Computed values

| formula | symmetry | functional | formation enthalpy [eV atom⁻¹] |
|---|---|---|---|
| cubic Li2HgGa | F-43m | r2SCAN | -0.36 |